DFT results

## a single Ru adatom on one layer of pseudomorphic Al on Cu(111)
r²SCAN+rVV10 results
remark: this method missed its lab check on metal adatoms; the adatom is metastable, as it's lower once it enters or rearranges the surface; the adatom is partly embedded, or the surface buckles under it; the added element's arrangement is assumed
E_ads (vs. isolated atom, negative = bound): -5.787 eV

## single Ag adatom on Ag(111) with the in-plane lattice compressed by 3% in both directions
PBEsol results
remark: the same calculation in r2SCAN+rVV10 missed its lab check on metal adatoms
E_ads (vs. isolated atom, negative = bound): -2.198 eV

## a single Cu adatom on Ir(111) under 3% of biaxial compression
RPBE results
remark: the same calculation in r2SCAN+rVV10 missed its lab check on metal adatoms
E_ads (vs. isolated atom, negative = bound): -2.679 eV

## individual Cu atom on the (111) surface of Al
RPBE results
remark: the same calculation in r2SCAN+rVV10 missed its lab check on metal adatoms
E_ads (vs. isolated atom, negative = bound): -2.435 eV

## a single Ir adatom on bare AlN(10-10)
HSE06+D3(BJ)//r²SCAN+rVV10 results
remark: the same calculation in r2SCAN+rVV10 missed its lab check on metal adatoms
E_ads (vs. isolated atom, negative = bound): -3.740 eV

## individual Rh atom on the (211) surface of W
r²SCAN+rVV10 results
remark: this method missed its lab check on metal adatoms; the program warned about an electronic state; the slab's magnetism may be an artefact
E_ads (vs. isolated atom, negative = bound): -6.454 eV

## single Ta adatom on bare θ-TaN(0001), ending in Ta
r²SCAN+rVV10 results
remark: this method missed its lab check on metal adatoms; the program warned about an electronic state; the slab's magnetism may be an artefact
E_ads (vs. isolated atom, negative = bound): -7.048 eV

## a single Ir adatom on Ru(0001)
r²SCAN+rVV10 results
remark: this method missed its lab check on metal adatoms
E_ads (vs. isolated atom, negative = bound): -6.135 eV

## individual Ta atom on the (110) surface of Mo
RPBE results
remark: the same calculation in r2SCAN+rVV10 missed its lab check on metal adatoms
E_ads (vs. isolated atom, negative = bound): -6.384 eV

## isolated Co adatom on a pseudomorphic Nb monolayer on Ta(110)
PBEsol results
remark: the same calculation in r2SCAN+rVV10 missed its lab check on metal adatoms; functionals disagree on its spin; the added element's arrangement is assumed
E_ads (vs. isolated atom, negative = bound): -5.118 eV

## Rh_1 on clean MgO(100)
rev-vdW-DF2 results
remark: the same calculation in r2SCAN+rVV10 missed its lab check on metal adatoms
E_ads (vs. isolated atom, negative = bound): -1.721 eV

## a single Rh adatom on Si(111), with one F on each top Si atom
HSE06+D3(BJ)//r²SCAN+rVV10 results
remark: the same calculation in r2SCAN+rVV10 missed its lab check on metal adatoms; it lies within the top layers, so is no ordinary adatom; may depend on the cell and k-mesh; an idealized termination
E_ads (vs. isolated atom, negative = bound): -4.286 eV

## single Ir adatom on bare CoSi2(111), ending in a Si-Co-Si trilayer
r²SCAN+rVV10 results
remark: this method missed its lab check on metal adatoms
E_ads (vs. isolated atom, negative = bound): -7.972 eV

## a single Ir adatom on Rh(111) under 3% of biaxial tension
PBEsol results
remark: the same calculation in r2SCAN+rVV10 missed its lab check on metal adatoms; functionals disagree on its spin
E_ads (vs. isolated atom, negative = bound): -6.314 eV

## single Ir adatom on unpassivated Ti-terminated TiN(111)
rev-vdW-DF2 results
remark: the same calculation in r2SCAN+rVV10 missed its lab check on metal adatoms; the program warned about an electronic state
E_ads (vs. isolated atom, negative = bound): -8.297 eV

## single Pt adatom on a MoS2 monolayer
rev-vdW-DF2 results
remark: the same calculation in r2SCAN+rVV10 missed its lab check on metal adatoms
E_ads (vs. isolated atom, negative = bound): -3.079 eV

## single Mo adatom on a MoSe2 monolayer
r²SCAN+rVV10 results
remark: this method missed its lab check on metal adatoms; functionals disagree on its spin
E_ads (vs. isolated atom, negative = bound): -0.966 eV

## Ag on graphene (one adsorbed atom)
rev-vdW-DF2 results
remark: the same calculation in r2SCAN+rVV10 missed its lab check on metal adatoms
E_ads (vs. isolated atom, negative = bound): -0.180 eV

## a single Ru adatom on bare GaN(10-10)
HSE06+D3(BJ)//r²SCAN+rVV10 results
remark: the same calculation in r2SCAN+rVV10 missed its lab check on metal adatoms
E_ads (vs. isolated atom, negative = bound): -2.758 eV

## isolated W atom on pristine Pnma-NiSi(010) (b < a, c)
r²SCAN+rVV10 results
remark: this method missed its lab check on metal adatoms; the thin slab distorts; the surface is metastable, as it has a lower form
E_ads (vs. isolated atom, negative = bound): -6.832 eV

## isolated Rh adatom on clean β-Si3N4(0001)
r²SCAN+rVV10 results
remark: this method missed its lab check on metal adatoms; the surface is metastable, as it has a lower form
E_ads (vs. isolated atom, negative = bound): -5.043 eV

## a single Ru adatom on Nb(100)
PBEsol results
remark: the same calculation in r2SCAN+rVV10 missed its lab check on metal adatoms
E_ads (vs. isolated atom, negative = bound): -8.443 eV

## a single Cr adatom on Co(0001)
r²SCAN+rVV10 results
remark: this method missed its lab check on metal adatoms; functionals disagree on its spin
E_ads (vs. isolated atom, negative = bound): -2.789 eV